Simulation summary

DFT-r2SCAN gives an O atom (bonded to 3 Ga; 3.06 Å from the defect) at an O vacancy (charge +2; the missing O was bonded to 1 In and 2 Ga; nearest metals Ga at 1.9 Å, In at 2.2 Å, Ga at 2.3 Å, Ga at 3.2 Å and Ga at 3.3 Å) in amorphous In-Ga oxide (In:Ga = 1:5) (remark: such values missed their lab check; a learned potential made the glass) a ¹⁷O quadrupole coupling constant (C_Q) of 5.44 MHz and an EFG asymmetry parameter η of 0.72. HSE06 on r²SCAN geometries predicts that an O atom (bonded to 2 In and 1 Ga; 3.18 Å from the defect) at interstitial H (charge -1; as a hydroxyl; nearest metals Ga at 2.6 Å, Ga at 2.7 Å, In at 2.7 Å, In at 2.8 Å and In at 3.2 Å) in amorphous In-Ga-Zn oxide (In:Ga:Zn = 3:1:1) (remark: such values missed their lab check; a learned potential made the glass; metals trap two of the electrons, and in HSE06 such forms are almost never as stable as charge +1) has a ¹⁷O quadrupole coupling constant (C_Q) of 5.67 MHz. HSE06 on r²SCAN geometries predicts that an O atom (bonded to 2 Ga and 1 Zn at 1.81 to 1.95 Å) (the higher in coupling of 2 such) in amorphous Ga-Zn mixed oxide with a molar Ga-to-Zn ratio of 2:1 (pristine, quenched model 7) (remark: such values missed their lab check; a learned potential made the glass) has a ¹⁷O quadrupole coupling constant (C_Q) of 5.71 MHz. DFT-r2SCAN predicts that an O atom (bonded to 1 In, 1 Ga and 1 Zn at 1.88 to 2.05 Å) in amorphous InGaZnO4 (cooled at 3 K/ps) (defect-free, quenched sample 6) (remark: such values missed their lab check; a learned potential made the glass) has a ¹⁷O quadrupole coupling constant (C_Q) of 5.92 MHz and an EFG asymmetry parameter η of 0.40. DFT-r2SCAN gives an O atom (of a hydroxyl; neighbours Zn at 1.95 Å (which has 4 O), Zn at 2.03 Å (4 O); H at 0.967 Å; 0.97 Å from the defect) at interstitial H (charge -1; as a hydroxyl; nearest metals Zn at 2.5 Å, Zn at 2.5 Å, Zn at 3.3 Å, Zn at 3.4 Å and Zn at 3.6 Å) in amorphous Ga-Zn mixed oxide with a molar Ga-to-Zn ratio of 1:5 (remark: such values missed their lab check; a learned potential made the glass; it may ionize in a larger cell; metals trap two of the electrons, and in HSE06 such forms are almost never as stable as charge +1; the sign means little, as η is near 1) a ¹⁷O quadrupole coupling constant (C_Q) of 7.11 MHz and an EFG asymmetry parameter η of 0.92. DFT-r2SCAN gives an O atom (bonded to 2 In and 1 Ga at 1.87 to 2.18 Å) in amorphous multicomponent oxide with In, Ga and Zn cations in a mole ratio of 1:4:1 (pristine, quenched model 6) (remark: such values missed their lab check; a learned potential made the glass) a ¹⁷O quadrupole coupling constant (C_Q) of 5.34 MHz and an EFG asymmetry parameter η of 0.72. HSE06 on r²SCAN geometries gives an O atom (bonded to 2 In and 1 Ga; to 3 In and 1 Ga without the defect; 3.54 Å from the defect) at an O vacancy holding two H (charge 0; as two H on metals; the missing O was bonded to 2 In and 1 Ga; nearest metals Ga at 1.9 Å, In at 2.0 Å, In at 2.1 Å, In at 3.4 Å and In at 3.8 Å) in amorphous In-Ga mixed oxide with a molar In-to-Ga ratio of 2:1 (remark: such values missed their lab check; a learned potential made the glass; the structure isn't a minimum in HSE06; includes a lasting rearrangement of the glass) a ¹⁷O quadrupole coupling constant (C_Q) of 1.93 MHz. LAK on r²SCAN geometries gives an O atom (bonded to 3 In and 1 Zn; 3.85 Å from the defect) at an O vacancy holding one H (charge -1; as H on metal; the missing O was bonded to 4 In; nearest metals In at 1.9 Å, In at 2.1 Å, In at 2.4 Å, In at 2.9 Å and Ga at 3.5 Å) in amorphous multicomponent oxide with In, Ga and Zn cations in a mole ratio of 3:2:1 (remark: such values missed their lab check; a learned potential made the glass; it may ionize in a larger cell; metals trap two of the electrons, and in HSE06 such forms are almost never as stable as charge +1) a ¹⁷O quadrupole coupling constant (C_Q) of 3.06 MHz. LAK on r²SCAN geometries predicts that an O atom (bonded to 4 In; 3.28 Å from the defect) at an O vacancy (charge +2; the missing O was bonded to 2 In and 1 Zn; nearest metals Zn at 1.5 Å, In at 2.1 Å, Zn at 2.7 Å, In at 2.9 Å and Zn at 3.1 Å) in amorphous In-Zn mixed oxide with a molar In-to-Zn ratio of 2:1 (remark: such values missed their lab check; a learned potential made the glass) has a ¹⁷O quadrupole coupling constant (C_Q) of -1.89 MHz. LAK on r²SCAN geometries gives an O atom (bonded to 1 In, 1 Ga and 1 Zn; 3.73 Å from the defect) at an O vacancy holding one H (charge -1; as H on metal; the missing O was bonded to 2 In, 1 Ga and 1 Zn; nearest metals In at 1.7 Å, Zn at 2.2 Å, Ga at 2.3 Å, In at 3.1 Å and Ga at 3.4 Å) in amorphous multicomponent oxide with In, Ga and Zn cations in a mole ratio of 2:3:1 (remark: such values missed their lab check; a learned potential made the glass; it may ionize in a larger cell; metals trap two of the electrons, and in HSE06 such forms are almost never as stable as charge +1) a ¹⁷O quadrupole coupling constant (C_Q) of 2.98 MHz. HSE06 on r²SCAN geometries gives an O atom (bonded to 2 In, 1 Ga and 1 Zn; 3.36 Å from the defect) at an O vacancy holding one H (charge +1; as H on metal; the missing O was bonded to 2 In, 1 Ga and 1 Zn; nearest metals Ga at 1.9 Å, In at 2.3 Å, Zn at 2.5 Å, In at 2.7 Å and In at 3.9 Å) in amorphous multicomponent oxide with In, Ga and Zn cations in a mole ratio of 4:1:1 (remark: such values missed their lab check; a learned potential made the glass; the sign means little, as η is near 1) a ¹⁷O quadrupole coupling constant (C_Q) of -1.67 MHz. DFT-r2SCAN gives an O atom (bonded to 4 Ga; 2.79 Å from the defect) at an O vacancy (charge 0; the missing O was bonded to 3 Ga; nearest metals Ga at 1.5 Å, Ga at 1.5 Å, Ga at 2.4 Å, Ga at 2.9 Å and Ga at 3.3 Å) in amorphous Ga-Zn oxide (Ga:Zn = 5:1) (remark: such values missed their lab check; a learned potential made the glass) a ¹⁷O quadrupole coupling constant (C_Q) of -2.37 MHz and an EFG asymmetry parameter η of 0.67. HSE06 on r²SCAN geometries predicts that an O atom (bonded to 2 Ga and 1 Zn; 2.66 Å from the defect) at an O vacancy with one H 2.2 Å away (charge -1; as H on metal; the missing O was bonded to 2 In and 1 Zn; the metals nearest to the vacant site are Zn at 1.7 Å, In at 2.0 Å, In at 2.4 Å, Zn at 2.9 Å and Ga at 3.5 Å) in amorphous multicomponent oxide with In, Ga and Zn cations in a mole ratio of 2:1:2 (remark: such values missed their lab check; a learned potential made the glass; metals trap two of the electrons, and in HSE06 such forms are almost never as stable as charge +1) has a ¹⁷O quadrupole coupling constant (C_Q) of 6.13 MHz. LAK on r²SCAN geometries predicts that an O atom (bonded to 2 In and 1 Ga; 3.08 Å from the defect) at interstitial H (charge -1; as a hydroxyl; nearest metals Ga at 2.3 Å, Ga at 2.5 Å, In at 2.5 Å, In at 3.2 Å and In at 3.2 Å) in amorphous In-Ga mixed oxide with a molar In-to-Ga ratio of 1:1 (remark: such values missed their lab check; a learned potential made the glass; metals trap two of the electrons, and in HSE06 such forms are almost never as stable as charge +1; includes a lasting rearrangement of the glass) has a ¹⁷O quadrupole coupling constant (C_Q) of 5.31 MHz. HSE06 on r²SCAN geometries gives an O atom (bonded to 3 In; 3.52 Å from the defect) at an O vacancy holding one H (charge -1; as H on metal; the missing O was bonded to 4 In; nearest metals In at 2.0 Å, In at 2.5 Å, In at 2.5 Å, Ga at 2.7 Å and In at 3.2 Å) in amorphous multicomponent oxide with In, Ga and Zn cations in a mole ratio of 10:1:1 (remark: such values missed their lab check; a learned potential made the glass; it may ionize in a larger cell; metals trap two of the electrons, and in HSE06 such forms are almost never as stable as charge +1; includes a lasting rearrangement of the glass) a ¹⁷O quadrupole coupling constant (C_Q) of 5.48 MHz. HSE06 on r²SCAN geometries predicts that an O atom (bonded to 1 In, 1 Ga and 1 Zn; 2.80 Å from the defect) at interstitial H (charge -1; as H on metal; nearest metals In at 1.8 Å, Ga at 2.2 Å, Zn at 2.6 Å, Zn at 2.7 Å and Ga at 2.9 Å) in amorphous multicomponent oxide with In, Ga and Zn cations in a mole ratio of 5:1:6 (remark: such values missed their lab check; a learned potential made the glass; usually not the lowest form at this charge; the sign means little, as η is near 1) has a ¹⁷O quadrupole coupling constant (C_Q) of -5.09 MHz. DFT-r2SCAN gives an O atom (bonded to 3 In and 1 Ga; 3.24 Å from the defect) at an O vacancy (charge +2; the missing O was bonded to 1 In and 2 Ga; nearest metals In at 2.1 Å, Ga at 2.2 Å, Ga at 2.4 Å, Ga at 3.0 Å and Ga at 3.7 Å) in amorphous In-Ga mixed oxide with a molar In-to-Ga ratio of 1:2 (remark: such values missed their lab check; a learned potential made the glass; includes a lasting rearrangement of the glass) a ¹⁷O quadrupole coupling constant (C_Q) of -2.85 MHz and an EFG asymmetry parameter η of 0.45. HSE06 on r²SCAN geometries gives an O atom (bonded to 3 Ga; 2.36 Å from the defect) at an O vacancy holding one H (charge -1; as H on metal; the missing O was bonded to 3 Ga; nearest metals Ga at 1.4 Å, Ga at 1.7 Å, Ga at 2.1 Å, Ga at 3.1 Å and Ga at 3.5 Å) in amorphous Ga2O3 (remark: such values missed their lab check; a learned potential made the glass; metals trap two of the electrons) a ¹⁷O quadrupole coupling constant (C_Q) of 5.62 MHz. DFT-r2SCAN gives an O atom (bonded to 1 Ga and 2 Zn; 2.58 Å from the defect) at an O vacancy holding one H (charge -1; as H on metal; the missing O was bonded to 1 In and 3 Zn; nearest metals Zn at 1.7 Å, In at 1.8 Å, Zn at 2.2 Å, Zn at 2.5 Å and Zn at 3.5 Å) in amorphous multicomponent oxide with In, Ga and Zn cations in a mole ratio of 1:1:2 (remark: such values missed their lab check; a learned potential made the glass; it may ionize in a larger cell; metals trap two of the electrons, and in HSE06 such forms are almost never as stable as charge +1) a ¹⁷O quadrupole coupling constant (C_Q) of 4.83 MHz and an EFG asymmetry parameter η of 0.67. LAK on r²SCAN geometries gives an O atom (bonded to 1 Ga and 2 Zn; 3.86 Å from the defect) at interstitial H (charge -1; as a hydroxyl; nearest metals Zn at 2.4 Å, Zn at 2.4 Å, Ga at 2.5 Å, Zn at 2.9 Å and Zn at 3.1 Å) in amorphous Ga-Zn mixed oxide with a molar Ga-to-Zn ratio of 1:2 (remark: such values missed their lab check; a learned potential made the glass; metals trap two of the electrons, and in HSE06 such forms are almost never as stable as charge +1; includes a lasting rearrangement of the glass) a ¹⁷O quadrupole coupling constant (C_Q) of 4.44 MHz. DFT-r2SCAN gives an O atom (bonded to 2 Ga and 2 Zn at 1.92 to 2.08 Å) in amorphous Ga-Zn mixed oxide with a molar Ga-to-Zn ratio of 1:1 (pristine, quenched model 3) (remark: such values missed their lab check; a learned potential made the glass) a ¹⁷O quadrupole coupling constant (C_Q) of 3.00 MHz and an EFG asymmetry parameter η of 0.33. LAK on r²SCAN geometries gives an O atom (bonded to 3 In; 2.44 Å from the defect) at an O vacancy holding two H (charge 0; as two H on metals; the missing O was bonded to 3 In and 1 Ga; nearest metals Ga at 2.1 Å, In at 2.2 Å, In at 2.2 Å, In at 2.3 Å and In at 3.6 Å) in amorphous In-Ga mixed oxide with a molar In-to-Ga ratio of 3:1 (remark: such values missed their lab check; a learned potential made the glass) a ¹⁷O quadrupole coupling constant (C_Q) of 3.30 MHz. HSE06 on r²SCAN geometries predicts that an O atom (of a hydroxyl; neighbours In at 2.17 Å (which has 4 O), In at 2.19 Å (6 O); H at 0.975 Å; 0.97 Å from the defect) at interstitial H (charge -1; as a hydroxyl; nearest metals In at 2.5 Å, In at 2.6 Å, In at 2.7 Å, In at 2.9 Å and In at 3.0 Å) in amorphous form of In<sub>2</sub>O<sub>3</sub> (remark: such values missed their lab check; a learned potential made the glass; it may ionize in a larger cell; metals trap two of the electrons, and in HSE06 such forms are almost never as stable as charge +1) has a ¹⁷O quadrupole coupling constant (C_Q) of -5.60 MHz and an EFG asymmetry parameter η of 0.28. HSE06 on r²SCAN geometries predicts that an O atom (bonded to 4 Zn; 3.49 Å from the defect) at interstitial H (charge -1; as a hydroxyl; nearest metals Zn at 2.5 Å, Zn at 2.6 Å, Zn at 2.7 Å, Zn at 2.7 Å and In at 2.9 Å) in amorphous In-Zn mixed oxide with a molar In-to-Zn ratio of 1:3 (remark: such values missed their lab check; a learned potential made the glass; it may ionize in a larger cell; metals trap two of the electrons, and in HSE06 such forms are almost never as stable as charge +1; includes a lasting rearrangement of the glass) has a ¹⁷O quadrupole coupling constant (C_Q) of 1.85 MHz.